Computed values

## MgBeSe₂ (Pmc2₁)
mBEEF results
remark: doubtful: it includes the strain energy of another functional's geometry
alloy formation enthalpy from the P63mc parent compounds MgSe and BeSe: 59.87 meV per atom

## Mg7BeSe8 (P3m1)
mBEEF results
remark: doubtful: it includes the strain energy of another functional's geometry
alloy formation enthalpy from the P63mc parent compounds MgSe and BeSe: 27.62 meV per atom